DFT results

Q: What does rVV10 give for a 2D form of rhombohedral Ag<sub>2</sub>Br<sub>6</sub>Mo (space group R-3) (1 layer)?
A: The vacuum work function is 6.11 eV.

Task: estimate the PBEsol result for rhombohedral AlCo<sub>4</sub>GeMn<sub>2</sub> (space group R-3m).
Answer: a 3.987 Å and lattice constant c 19.54 Å

Q: What does r²SCAN+SOC give for monoclinic IrPdSr<sub>4</sub>(001) surface (space group C2/c) (12.8 Å film)?
A: The vacuum work function is 2.49 eV.

Task: estimate the LDA+SOC result for tetragonal Au<sub>2</sub>CuTi(110) surface (space group P4/mmm) (4.2 Å film).
Answer: vacuum work function 4.83 eV

Task: estimate the PBEsol result for the (001) surface of Li2Cu2TiS4 (space group I-42m) (5.6 Å film).
Answer: E<sub>vac</sub> − E<sub>CBM</sub> 2.03 eV

Q: What does SOGGA give for a Pd dopant on a Rh site (Pd<sub>Rh</sub>) (next to 12 Rh) in cubic Rh<sub>7</sub>Y (space group Fm-3m) (1 in 28)?
A: The substitutional energy is 0.29 eV.

Task: estimate the DD-r²SCANH result for orthorhombic C<sub>4</sub>FeK<sub>2</sub>O<sub>4</sub> (space group Fddd).
Answer: calculated largest energy gap near the Fermi level 6.279 eV and calculated E<sub>gap</sub> (HOMO-LUMO) 6.279 eV

Q: What does HSE06 give for a Tl dopant on an In site (Tl<sub>In</sub>) in monoclinic InNa<sub>2</sub>O<sub>4</sub>Rh (space group P2/m) (1 in 4)?
A: The calculated largest energy gap near the Fermi level is 2.947 eV and the calculated E<sub>gap</sub> (HOMO-LUMO) is 2.947 eV.